Relaxed structures from a DFT study of these cases:
- an O vacancy with added F near the interface of amorphous HfO2 on amorphous SiO2
- an O vacancy near the interface of amorphous HfO2 on amorphous SiO2

They can include metastable forms and reference structures, such as a clean host or a free molecule. Learned potentials proposed many of the starting structures, and made any amorphous part.

A periodic cell (Hf40O149Si35, charge +2), relaxed in r2SCAN:
224
Lattice="11 0 0 0 11 0 0 0 24.3671" pbc="T T T"
O 7.048 3.728 0.076
Hf 8.092 7.374 0.134
Si 8.004 2.407 0.199
Hf 3.338 10.788 0.21
O 1.257 3.291 0.546
O 0.82 8.751 0.511
O 7.034 1.283 0.927
Hf 4.387 7.642 0.897
O 9.331 2.841 1.071
Hf 10.664 4.635 1.148
O 6.309 8.011 1.241
O 1.669 0.29 1.254
Hf 10.848 10.403 1.327
O 9.087 8.751 1.375
O 8.778 5.85 1.46
Hf 7.298 10.095 1.467
O 4.026 0.901 1.845
O 3.413 9.272 1.893
O 9.057 0.177 1.95
Hf 2.283 2.135 2.04
O 0.704 5.915 2.275
O 4.217 3.391 2.492
O 3.506 6.724 2.466
Hf 5.7 1.967 2.662
O 0.227 1.495 2.892
O 5.866 10.795 2.905
O 7.418 3.034 2.953
O 0.254 9.156 2.962
Hf 9.286 1.91 3.072
O 9.868 4.16 3.219
Hf 7.947 4.988 3.156
Hf 1.7 7.676 3.183
O 7.604 9.161 3.287
O 1.61 3.53 3.383
Hf 9.396 8.297 3.376
Hf 3.756 10.479 3.482
Hf 4.043 5.093 3.647
O 6.022 5.518 3.605
O 2.601 1.05 3.897
O 8.214 0.616 4.333
Hf 0.443 5.039 4.308
O 8.393 6.68 4.295
O 10.981 7.143 4.399
O 2.755 8.795 4.494
O 5.412 1.691 4.605
O 2.253 6.014 4.589
Hf 6.712 10.121 4.814
Hf 1.157 2.025 4.929
O 10.034 2.338 5.14
O 4.723 10.172 5.191
O 3.911 3.902 5.307
O 9.345 9.11 5.28
O 7.682 4.431 5.403
O 6.207 8.191 5.415
O 0.322 0.188 5.552
Hf 6.607 6.245 5.623
O 4.542 6.294 5.57
O 1.303 3.9 5.813
Hf 9.252 0.365 6.027
O 10.226 5.325 6
Hf 4.172 8.357 6.092
Hf 9.876 7.329 6.188
Hf 4.485 2.207 6.282
Hf 9.128 3.641 6.503
O 2.462 1.631 6.563
Hf 2.79 5.168 6.574
O 7.366 10.648 6.667
O 8.11 6.773 7.046
Hf 0.918 10.076 7.038
O 8.438 1.847 7.134
O 0.492 8.046 7.177
O 2.845 9.681 7.291
O 4.926 0.564 7.47
O 5.955 2.891 7.55
O 3.21 7.017 7.475
O 9.919 10.288 7.679
O 3.443 3.687 7.926
O 5.138 8.743 7.859
O 0.066 3.006 8.025
O 1.262 5.535 8.043
Hf 6.817 0.988 8.143
O 5.839 5.742 8.088
Hf 1.874 2.209 8.437
O 8.887 4.258 8.416
O 1.026 0.349 8.582
Hf 1.716 7.419 8.83
Hf 7.815 5.971 8.911
Hf 4.038 10.346 8.863
Hf 5.165 3.983 9.187
Hf 10.862 4.612 9.224
Hf 4.949 7.356 9.271
O 3.384 1.274 9.464
O 9.743 6.427 9.477
O 6.13 10.469 9.493
O 8.461 1.004 9.62
Hf 10.219 10.701 9.636
O 6.987 7.579 9.74
O 3.261 8.497 9.678
O 0.455 8.87 9.729
O 3.807 5.807 9.92
O 6.014 2.16 10.009
O 6.952 4.545 10.159
O 1.437 3.548 10.267
O 1.098 6.275 10.535
Hf 8.022 2.788 10.553
O 9.12 9.241 10.613
Hf 7.113 9.385 10.774
O 9.852 3.656 10.883
O 10.949 0.899 10.972
O 4.065 3.633 10.968
Hf 10.405 7.648 10.991
O 3.974 10.569 11.193
Hf 4.263 1.661 11.315
O 5.306 8.335 11.308
Hf 2.636 5.045 11.366
Hf 0.319 2.572 11.811
Si 4.288 9.302 12.122
O 8.804 6.837 12.178
O 2.425 1.902 12.274
O 7.326 10.633 12.266
O 7.953 2.207 12.402
O 0.378 7.845 12.707
O 5.486 1.496 12.841
O 3.007 8.644 12.916
Si 7.017 1.022 13.031
O 0.915 4.339 12.965
O 3.431 5.836 13.012
O 5.146 9.795 13.44
O 0.334 1.753 13.66
Si 8.832 6.548 13.718
Si 1.894 1.429 13.75
O 2.245 10.884 13.995
O 9.538 4.878 14.165
O 5.255 7.341 14.34
Si 0.279 7.608 14.279
Si 2.486 9.359 14.262
Si 0.281 4.684 14.41
Si 4.27 6.004 14.359
O 7.363 0.842 14.607
O 5.063 4.607 14.621
O 7.548 6.065 14.582
O 9.673 7.611 14.611
Si 5.372 8.886 14.737
O 2.735 2.269 14.825
O 0.773 6.161 14.798
O 1.235 8.697 15.006
Si 8.253 4.836 15.393
O 3.772 9.269 15.479
O 6.69 9.411 15.497
O 0.384 3.737 15.696
O 3.445 6.279 15.749
O 7.159 3.736 15.815
Si 7.493 10.85 15.843
Si 5.522 3.884 16.001
Si 3.268 2.006 16.318
O 4.823 2.454 16.308
O 9.037 10.796 16.346
O 9.175 5.219 16.62
O 3 0.449 16.698
O 0.138 1.359 16.837
Si 3.398 9.95 17.045
O 6.712 0.401 17.143
Si 0.694 2.883 17.05
O 5.052 4.837 17.24
Si 4.167 6.204 17.207
O 2.304 2.874 17.284
O 5.238 7.425 17.387
Si 9.86 0.6 17.51
O 2.381 8.975 17.786
O 4.709 9.956 17.882
Si 8.855 5.684 18.143
O 7.525 6.545 18.083
O 9.026 1.789 18.277
Si 6.152 10.455 18.311
O 0.001 3.478 18.388
O 3.067 6.446 18.361
Si 6.402 7.571 18.534
O 6.996 9.082 18.506
O 10.082 6.584 18.608
O 10.28 10.549 18.66
O 8.594 4.338 18.979
Si 2.57 7.869 19.002
Si 9.593 3.075 19.112
O 5.958 0.277 19.648
O 1.155 7.693 19.67
O 5.869 7.159 20
Si 10.645 7.263 19.953
O 3.612 8.404 20.129
Si 9.857 10.21 20.197
O 9.831 8.605 20.35
O 8.388 10.775 20.549
O 9.71 2.814 20.713
Si 7.013 0.571 20.818
O 7.219 2.157 20.843
Si 4.707 7.609 21.049
O 10.542 6.156 21.125
O 10.931 10.925 21.169
Si 8.398 2.883 21.678
O 3.945 6.334 21.676
O 7.893 4.368 22.04
O 6.315 0.082 22.175
O 5.417 8.582 22.153
Si 0.472 0.376 22.619
O 1.04 1.91 22.568
O 5.252 4.285 22.62
O 1.097 7.533 22.582
Si 10.738 6.592 22.68
O 2.645 4.152 22.761
Si 3.92 5.191 22.85
O 1.772 10.321 22.927
Si 6.145 9.742 23.031
O 8.562 2.056 23.07
Si 6.728 4.676 23.143
O 9.493 7.459 23.157
Si 2.023 2.837 23.485
O 6.806 6.214 23.537
Si 1.637 8.712 23.513
O 10.867 5.348 23.707
O 10.481 0.079 23.827
O 3.229 8.653 23.833
O 7.533 9.336 23.758
O 3.147 1.819 24.076
O 3.986 5.972 24.256
O 5.292 10.183 24.361

A periodic cell (Hf40O149Si35, charge +1, net moment 1 μB), relaxed in r2SCAN:
224
Lattice="11 0 0 0 11 0 0 0 24.3671" pbc="T T T"
O 7.045 3.736 0.055
Hf 8.068 7.374 0.132
Si 8 2.416 0.177
Hf 3.315 10.79 0.225
O 0.794 8.743 0.484
O 1.235 3.301 0.555
O 7.036 1.292 0.916
Hf 4.361 7.637 0.912
O 9.321 2.848 1.062
Hf 10.636 4.656 1.138
O 6.28 8.01 1.238
O 1.634 0.295 1.254
Hf 10.825 10.382 1.297
O 9.072 8.756 1.366
O 8.751 5.862 1.475
Hf 7.289 10.109 1.47
O 9.057 0.182 1.944
O 4.005 0.905 1.857
O 3.394 9.279 1.902
Hf 2.258 2.139 2.057
O 0.687 5.918 2.271
O 4.212 3.395 2.508
O 3.492 6.725 2.488
Hf 5.689 1.974 2.684
O 0.227 1.541 2.907
O 0.241 9.156 2.945
O 5.857 10.806 2.914
O 7.407 3.042 2.962
Hf 9.28 1.923 3.07
O 9.857 4.164 3.213
Hf 7.932 4.999 3.196
Hf 1.692 7.684 3.204
O 7.584 9.159 3.276
O 1.635 3.551 3.406
Hf 9.38 8.3 3.371
Hf 3.748 10.486 3.499
Hf 4.015 5.085 3.681
O 6.001 5.507 3.651
O 2.586 1.048 3.908
O 8.202 0.623 4.318
Hf 0.428 5.045 4.309
O 8.385 6.692 4.306
O 10.971 7.157 4.392
O 2.737 8.814 4.506
O 5.383 1.708 4.62
O 2.229 6.025 4.607
Hf 6.712 10.107 4.829
Hf 1.154 2.034 4.954
O 10.03 2.348 5.151
O 4.722 10.176 5.203
O 3.894 3.911 5.348
O 9.316 9.126 5.262
O 7.688 4.444 5.434
O 6.195 8.183 5.434
O 0.324 0.194 5.558
O 4.505 6.312 5.593
Hf 6.57 6.236 5.675
O 1.276 3.912 5.83
Hf 9.24 0.387 6.02
O 10.213 5.345 5.987
Hf 4.149 8.372 6.127
Hf 9.862 7.347 6.178
Hf 4.478 2.209 6.322
Hf 9.144 3.65 6.542
O 2.452 1.65 6.59
Hf 2.754 5.183 6.609
O 7.355 10.664 6.67
O 8.408 1.864 7.121
O 8.113 6.795 7.056
Hf 0.91 10.1 7.069
O 0.457 8.07 7.189
O 2.837 9.707 7.325
O 4.932 0.559 7.508
O 3.168 7.031 7.498
O 5.929 2.888 7.593
O 9.909 10.337 7.658
O 5.122 8.74 7.875
O 3.412 3.704 7.956
O 0.047 3.032 8.063
O 1.205 5.556 8.059
O 5.82 5.735 8.051
Hf 6.814 0.977 8.196
O 8.885 4.289 8.441
Hf 1.863 2.238 8.483
O 0.994 0.4 8.597
Hf 7.771 5.981 8.904
Hf 1.676 7.438 8.877
Hf 4.082 10.335 8.915
Hf 5.122 3.983 9.237
Hf 10.846 4.633 9.302
Hf 4.915 7.339 9.291
O 3.372 1.268 9.481
O 8.483 1.152 9.608
O 9.654 6.407 9.644
O 6.172 10.434 9.57
Hf 10.171 10.864 9.606
O 6.939 7.574 9.71
O 3.239 8.493 9.695
O 0.434 8.901 9.738
O 3.809 5.771 9.936
O 5.988 2.176 10.048
O 6.902 4.587 10.18
O 1.401 3.535 10.315
O 9.066 9.374 10.377
O 1.082 6.276 10.545
Hf 7.98 2.856 10.611
O 9.831 3.67 10.94
Hf 7.147 9.275 10.927
O 4.014 3.617 11.016
Hf 10.281 7.793 10.975
O 10.935 0.902 11.056
O 3.963 10.54 11.199
O 5.242 8.258 11.31
Hf 4.226 1.642 11.352
Hf 2.586 5.048 11.422
Hf 0.284 2.583 11.909
Si 4.249 9.253 12.114
O 8.427 7.697 12.153
O 2.398 1.817 12.307
O 7.377 10.668 12.294
O 7.898 2.247 12.44
O 0.217 7.813 12.691
O 5.455 1.455 12.863
O 2.962 8.624 12.907
O 1.025 4.31 13.011
O 3.425 5.883 13.015
Si 7 1.035 13.062
O 5.159 9.731 13.407
Si 1.902 1.376 13.806
O 0.354 1.766 13.756
Si 8.193 7.521 13.763
O 2.166 10.812 14.066
O 7.831 5.98 14.181
O 9.645 4.126 14.255
Si 0.056 7.611 14.269
Si 2.427 9.277 14.279
Si 0.234 4.545 14.444
Si 4.261 5.986 14.368
O 5.285 7.295 14.402
O 7.319 0.873 14.646
O 5.054 4.592 14.58
O 9.513 7.992 14.632
O 0.375 6.122 14.749
Si 5.405 8.861 14.726
O 2.817 2.197 14.836
O 1.191 8.561 14.978
Si 8.431 4.797 15.12
O 3.764 9.206 15.457
O 6.621 9.486 15.579
O 7.228 3.838 15.688
O 0.715 3.813 15.801
O 3.428 6.247 15.757
Si 5.619 3.9 15.941
Si 7.492 10.901 15.889
Si 3.401 1.97 16.316
O 4.947 2.448 16.257
O 9.06 10.857 16.324
O 9.168 5.409 16.419
O 3.121 0.411 16.678
O 0.234 1.372 16.837
Si 3.45 9.899 17.02
Si 0.865 2.871 17.098
O 6.768 0.418 17.236
O 5.099 4.823 17.195
Si 4.185 6.167 17.2
O 2.471 2.78 17.363
O 5.242 7.399 17.403
Si 9.928 0.631 17.477
O 2.411 8.945 17.767
O 4.747 9.901 17.881
Si 8.898 5.727 17.968
O 7.538 6.536 18.093
O 9.112 1.815 18.259
Si 6.171 10.422 18.342
O 0.149 3.444 18.44
O 3.089 6.407 18.366
O 10.108 6.619 18.523
Si 6.412 7.544 18.544
O 7.018 9.053 18.536
O 10.316 10.556 18.624
O 8.705 4.36 18.796
Si 2.585 7.838 18.983
Si 9.681 3.113 19.065
O 5.937 0.216 19.694
O 1.17 7.667 19.655
Si 10.643 7.262 19.893
O 5.873 7.139 20.015
O 3.613 8.389 20.119
Si 9.878 10.219 20.153
O 9.852 8.615 20.308
O 8.409 10.785 20.512
O 9.702 2.89 20.681
Si 7.03 0.564 20.814
O 7.225 2.151 20.809
Si 4.707 7.61 21.047
O 10.512 6.171 21.086
O 10.94 10.937 21.143
Si 8.389 2.909 21.637
O 3.937 6.349 21.698
O 7.85 4.383 22
O 5.406 8.609 22.141
O 6.37 0.1 22.199
Si 0.463 0.376 22.602
O 1.026 1.913 22.573
O 5.225 4.283 22.625
Si 10.705 6.6 22.644
O 1.071 7.536 22.56
O 2.623 4.158 22.77
Si 3.9 5.196 22.86
O 1.763 10.322 22.919
O 8.566 2.093 23.042
Si 6.135 9.757 23.033
Si 6.708 4.681 23.126
O 9.458 7.459 23.138
Si 2.002 2.842 23.497
O 6.784 6.217 23.528
Si 1.623 8.708 23.495
O 10.832 5.361 23.687
O 10.46 0.069 23.799
O 3.209 8.647 23.839
O 7.512 9.334 23.773
O 3.124 1.823 24.089
O 3.963 5.966 24.273
O 5.27 10.205 24.351

A periodic cell (Hf40O149Si35, charge +1, net moment 1 μB), relaxed in r2SCAN:
224
Lattice="11 0 0 0 11 0 0 0 24.3671" pbc="T T T"
O 7.048 3.711 0.107
Hf 8.063 7.381 0.149
Si 8.004 2.393 0.221
Hf 3.351 10.772 0.223
O 1.233 3.289 0.562
O 0.852 8.738 0.6
O 7.026 1.277 0.944
Hf 4.364 7.603 0.896
O 9.324 2.825 1.102
Hf 10.635 4.618 1.17
O 6.273 8.044 1.213
O 1.675 0.28 1.284
O 9.065 8.746 1.387
Hf 10.848 10.421 1.393
O 8.745 5.867 1.506
Hf 7.28 10.102 1.463
O 4.023 0.904 1.864
O 3.483 9.292 1.87
O 9.029 0.167 1.973
Hf 2.275 2.125 2.052
O 0.678 5.891 2.292
O 4.184 3.389 2.51
O 3.466 6.715 2.468
Hf 5.679 1.965 2.688
O 0.183 1.417 2.909
O 5.859 10.798 2.923
O 7.396 3.028 2.981
O 0.21 9.146 3.01
Hf 9.254 1.893 3.106
O 9.837 4.144 3.241
Hf 7.922 4.985 3.2
Hf 1.646 7.648 3.199
O 7.559 9.131 3.282
O 1.542 3.487 3.391
Hf 9.349 8.275 3.388
Hf 3.75 10.471 3.49
O 5.996 5.51 3.628
Hf 4.022 5.094 3.665
O 2.578 1.034 3.909
Hf 0.41 5.006 4.336
O 8.366 6.666 4.339
O 8.186 0.594 4.354
O 10.94 7.113 4.408
O 2.757 8.776 4.463
O 5.377 1.689 4.62
O 2.215 5.993 4.593
Hf 6.696 10.087 4.83
Hf 1.132 1.987 4.953
O 10.008 2.322 5.161
O 4.707 10.171 5.208
O 3.891 3.884 5.311
O 9.284 9.095 5.291
O 7.659 4.42 5.443
O 6.168 8.164 5.436
O 0.292 0.16 5.61
O 4.497 6.284 5.571
Hf 6.562 6.215 5.687
O 1.288 3.875 5.818
O 10.198 5.304 6.039
Hf 9.216 0.335 6.055
Hf 4.14 8.359 6.107
Hf 9.84 7.313 6.203
Hf 4.455 2.19 6.309
O 2.43 1.613 6.587
Hf 9.104 3.613 6.55
Hf 2.773 5.154 6.578
O 7.324 10.629 6.688
O 8.393 1.825 7.139
O 8.073 6.787 7.062
O 0.47 8.042 7.15
Hf 0.868 10.08 7.131
O 2.805 9.694 7.319
O 4.894 0.55 7.513
O 3.174 7.019 7.457
O 5.931 2.874 7.557
O 9.856 10.279 7.723
O 3.428 3.666 7.921
O 5.103 8.736 7.879
O 0.026 3.02 8.004
O 1.26 5.513 8.024
O 5.837 5.75 8.045
Hf 6.783 0.967 8.184
Hf 1.844 2.214 8.466
O 8.819 4.215 8.48
O 0.939 0.397 8.642
Hf 1.68 7.408 8.803
Hf 7.79 6 8.927
Hf 4.017 10.329 8.913
Hf 5.137 3.978 9.194
Hf 10.846 4.616 9.216
O 9.763 6.457 9.333
Hf 4.91 7.353 9.299
O 3.344 1.256 9.494
O 8.455 1.056 9.614
O 6.103 10.44 9.56
O 3.206 8.48 9.666
O 0.418 8.886 9.666
Hf 10.134 10.726 9.69
O 6.943 7.565 9.798
O 3.796 5.771 9.881
O 6 2.17 10.01
O 1.421 3.526 10.244
O 6.89 4.59 10.167
Hf 8.019 2.872 10.501
O 1.072 6.253 10.5
O 9.057 9.214 10.635
O 9.869 3.691 10.884
Hf 10.386 7.64 10.928
Hf 7.046 9.356 10.908
O 4.037 3.617 10.965
O 10.884 0.883 11.059
O 5.171 8.312 11.302
O 3.92 10.565 11.262
Hf 4.237 1.649 11.36
Hf 2.627 5.038 11.375
Hf 0.309 2.581 11.827
O 8.905 6.574 12.021
Si 4.227 9.298 12.215
O 7.407 10.806 12.17
O 2.41 1.932 12.321
O 7.932 2.383 12.376
O 0.363 7.877 12.609
O 5.503 1.537 12.856
O 0.993 4.368 12.935
O 3.509 5.862 12.938
Si 7.065 1.146 12.999
O 2.989 8.692 13.068
O 5.274 9.749 13.409
Si 8.865 6.391 13.578
O 0.319 1.88 13.711
Si 1.868 1.468 13.811
Si 6.308 8.633 13.993
O 2.119 10.915 13.991
O 9.607 4.795 14.143
O 5.438 7.29 14.2
Si 0.232 7.636 14.182
Si 4.378 6.045 14.276
Si 0.35 4.705 14.389
O 7.577 5.917 14.437
O 9.618 7.527 14.446
Si 2.415 9.415 14.417
O 7.529 0.911 14.53
O 5.085 4.6 14.58
O 0.791 6.211 14.709
O 2.738 2.265 14.895
O 1.031 8.777 14.96
O 7.222 9.307 15.156
Si 8.291 4.781 15.36
O 3.544 6.381 15.643
O 3.465 9.371 15.641
O 0.462 3.837 15.727
Si 7.668 10.809 15.683
O 7.177 3.725 15.829
Si 5.535 3.918 15.982
O 4.853 2.497 16.331
O 9.152 10.888 16.335
Si 3.295 2.066 16.397
O 9.177 5.248 16.587
O 6.652 0.2 16.863
O 3.013 0.582 16.932
O 0.218 1.462 16.864
Si 0.761 2.989 17.087
Si 4.219 6.311 17.12
Si 3.321 10.017 17.121
O 5.06 4.908 17.186
O 2.364 3.027 17.32
O 5.336 7.457 17.356
Si 9.951 0.666 17.512
O 2.281 9.147 17.998
O 4.659 9.926 17.959
Si 8.895 5.693 18.125
O 7.594 6.585 18.13
Si 6.144 10.43 18.169
O 9.077 1.82 18.29
O 3.101 6.582 18.253
O 0.032 3.546 18.425
Si 6.439 7.591 18.537
O 7.021 9.104 18.506
O 10.158 6.546 18.593
O 10.379 10.608 18.655
O 8.611 4.354 18.968
Si 2.581 7.925 19.037
Si 9.623 3.109 19.13
O 6.129 0.43 19.404
O 1.225 7.564 19.765
O 5.891 7.168 20
Si 10.685 7.231 19.951
O 3.626 8.393 20.197
Si 9.922 10.214 20.166
O 9.894 8.605 20.283
O 8.458 10.787 20.511
Si 7.06 0.561 20.692
O 9.721 2.841 20.734
O 7.238 2.142 20.876
O 10.498 6.156 21.149
Si 4.726 7.57 21.063
O 10.963 10.892 21.201
Si 8.409 2.872 21.701
O 3.97 6.273 21.664
O 6.287 10.956 21.963
O 7.888 4.353 22.071
O 5.425 8.485 22.225
O 1.024 1.883 22.604
O 1.057 7.523 22.647
Si 0.468 0.344 22.659
O 5.247 4.237 22.655
Si 10.693 6.59 22.7
O 2.629 4.123 22.761
Si 3.915 5.151 22.85
Si 6.149 9.732 22.979
O 1.77 10.298 22.982
O 8.577 2.047 23.098
Si 6.721 4.649 23.172
O 9.452 7.471 23.164
Si 2.004 2.824 23.508
O 6.788 6.183 23.58
Si 1.626 8.691 23.574
O 10.804 5.345 23.731
O 3.226 8.621 23.85
O 7.526 9.359 23.754
O 10.48 0.043 23.87
O 3.128 1.822 24.118
O 3.959 5.932 24.257
O 5.298 10.281 24.268

A periodic cell (Hf40O149Si35, charge +1, net moment 1 μB), relaxed in r2SCAN:
224
Lattice="11 0 0 0 11 0 0 0 24.3671" pbc="T T T"
O 7.024 3.725 0.06
Hf 8.033 7.379 0.12
Si 7.978 2.405 0.173
Hf 3.293 10.781 0.225
O 0.784 8.728 0.508
O 1.196 3.296 0.556
O 7.014 1.286 0.921
Hf 4.329 7.62 0.905
O 9.299 2.838 1.058
Hf 10.604 4.653 1.134
O 6.245 8.024 1.218
O 1.608 0.285 1.269
Hf 10.802 10.373 1.302
O 9.043 8.748 1.367
O 8.716 5.861 1.462
Hf 7.263 10.115 1.464
O 9.036 0.176 1.949
O 3.975 0.906 1.86
O 3.392 9.283 1.891
Hf 2.227 2.136 2.055
O 0.653 5.916 2.272
O 4.181 3.394 2.506
O 3.451 6.724 2.487
Hf 5.659 1.973 2.681
O 0.201 1.544 2.917
O 5.826 10.809 2.913
O 7.379 3.039 2.956
O 0.206 9.155 2.958
Hf 9.253 1.921 3.067
O 9.822 4.165 3.209
Hf 7.896 4.996 3.17
Hf 1.651 7.679 3.204
O 7.55 9.164 3.275
O 1.609 3.554 3.406
Hf 9.341 8.301 3.371
Hf 3.716 10.486 3.495
O 5.964 5.508 3.628
Hf 3.976 5.083 3.671
O 2.561 1.054 3.916
O 8.174 0.625 4.318
Hf 0.394 5.039 4.309
O 8.341 6.688 4.29
O 10.93 7.15 4.393
O 2.711 8.811 4.497
O 5.362 1.712 4.621
O 2.192 6.026 4.609
Hf 6.678 10.119 4.824
Hf 1.125 2.035 4.958
O 9.997 2.355 5.153
O 4.687 10.187 5.204
O 3.864 3.913 5.345
O 9.28 9.121 5.269
O 7.641 4.442 5.421
O 6.16 8.194 5.427
O 0.29 0.196 5.566
Hf 6.538 6.244 5.641
O 4.475 6.318 5.577
O 1.246 3.912 5.83
Hf 9.207 0.39 6.022
O 10.176 5.34 5.988
Hf 4.123 8.381 6.124
Hf 9.833 7.346 6.178
Hf 4.442 2.209 6.315
Hf 9.092 3.657 6.528
O 2.419 1.652 6.6
Hf 2.729 5.182 6.603
O 7.315 10.675 6.668
O 8.072 6.787 7.035
O 8.374 1.869 7.116
Hf 0.874 10.105 7.08
O 0.429 8.073 7.182
O 2.801 9.706 7.332
O 4.883 0.571 7.516
O 3.16 7.028 7.5
O 5.896 2.895 7.586
O 9.876 10.35 7.669
O 5.09 8.754 7.875
O 3.384 3.701 7.961
O 1.182 5.562 8.038
O 0.03 3.029 8.081
O 5.779 5.734 8.055
Hf 6.773 1.001 8.185
O 8.847 4.278 8.442
Hf 1.844 2.241 8.5
O 0.969 0.405 8.609
Hf 7.728 5.979 8.881
Hf 1.662 7.44 8.858
Hf 4.04 10.343 8.928
Hf 5.089 3.987 9.246
Hf 10.826 4.64 9.29
Hf 4.88 7.345 9.285
O 3.336 1.255 9.528
O 8.453 1.159 9.597
O 9.627 6.424 9.582
O 6.13 10.458 9.552
Hf 10.145 10.895 9.614
O 6.91 7.592 9.676
O 3.212 8.505 9.695
O 0.419 8.914 9.715
O 3.777 5.778 9.937
O 5.965 2.188 10.047
O 6.872 4.603 10.183
O 1.383 3.559 10.319
O 9.044 9.389 10.379
O 1.055 6.286 10.517
Hf 7.967 2.877 10.588
O 9.81 3.71 10.941
Hf 10.259 7.797 10.904
Hf 7.101 9.302 10.862
O 3.996 3.627 11.027
O 10.903 0.942 11.064
O 5.222 8.258 11.321
O 3.99 10.541 11.276
Hf 4.201 1.645 11.394
Hf 2.571 5.062 11.434
Hf 0.263 2.622 11.922
O 8.322 7.653 12.085
Si 4.248 9.24 12.191
O 2.379 1.876 12.339
O 7.373 10.64 12.285
O 7.903 2.235 12.407
O 0.109 7.716 12.647
O 5.47 1.439 12.876
Si 7.02 1.024 13.048
O 1.013 4.362 13.019
O 3.452 5.893 13.015
O 2.947 8.657 12.967
O 5.254 9.63 13.465
Si 8.208 7.37 13.653
Si 1.866 1.406 13.835
O 0.33 1.862 13.78
O 2.03 10.833 13.988
O 7.805 5.885 14.112
Si 10.979 7.603 14.234
O 9.643 4.098 14.283
Si 2.344 9.317 14.335
Si 4.272 5.955 14.381
O 5.379 7.202 14.442
Si 6.075 8.63 14.392
Si 0.228 4.555 14.464
O 7.404 0.857 14.615
O 5.027 4.537 14.589
O 9.405 7.956 14.563
O 0.307 6.137 14.769
O 2.809 2.164 14.886
O 1.006 8.635 14.905
Si 8.416 4.749 15.134
O 3.45 9.249 15.521
O 6.995 9.38 15.475
O 7.213 3.807 15.697
O 0.72 3.867 15.836
O 3.453 6.252 15.76
Si 7.677 10.879 15.838
Si 5.601 3.866 15.959
O 4.964 2.406 16.28
O 9.239 10.913 16.262
Si 3.403 1.973 16.374
O 9.107 5.454 16.402
O 3.075 0.476 16.855
O 0.339 1.427 16.874
Si 3.383 9.914 17.003
Si 0.923 2.941 17.139
O 6.897 0.318 17.169
O 5.082 4.799 17.201
Si 4.199 6.172 17.213
O 2.53 2.904 17.375
O 5.3 7.341 17.445
Si 10.038 0.659 17.476
O 4.81 9.855 17.666
O 2.393 9.043 17.925
Si 8.929 5.724 17.979
O 7.598 6.54 18.206
O 9.182 1.816 18.252
Si 6.175 10.377 18.252
O 3.094 6.45 18.361
O 0.194 3.476 18.49
O 10.185 6.578 18.498
Si 6.427 7.513 18.608
O 7.005 9.026 18.587
O 10.376 10.557 18.611
O 8.735 4.34 18.773
Si 2.599 7.866 19.031
Si 9.718 3.111 19.08
O 5.924 0.236 19.571
O 1.206 7.621 19.735
Si 10.665 7.24 19.885
O 5.884 7.095 20.075
Si 9.878 10.204 20.118
O 3.648 8.39 20.164
O 9.855 8.597 20.253
O 8.4 10.772 20.435
Si 7.007 0.535 20.718
O 9.69 2.881 20.694
O 7.212 2.122 20.776
O 10.474 6.164 21.086
Si 4.711 7.576 21.087
O 10.908 10.912 21.152
Si 8.357 2.88 21.625
O 3.909 6.322 21.716
O 7.809 4.352 21.991
O 6.341 0.039 22.093
O 5.401 8.549 22.208
Si 0.43 0.357 22.605
O 0.99 1.895 22.578
O 5.193 4.256 22.643
Si 10.666 6.596 22.64
O 1.036 7.525 22.578
O 2.587 4.141 22.774
Si 3.869 5.17 22.872
O 1.734 10.308 22.933
O 8.526 2.069 23.036
Si 6.12 9.758 23.016
Si 6.68 4.66 23.126
O 9.423 7.467 23.129
Si 1.962 2.829 23.5
O 6.763 6.196 23.529
Si 1.598 8.694 23.507
O 10.787 5.358 23.685
O 10.432 0.052 23.806
O 3.187 8.634 23.841
O 7.495 9.358 23.778
O 3.084 1.818 24.103
O 3.933 5.938 24.288
O 5.252 10.258 24.313
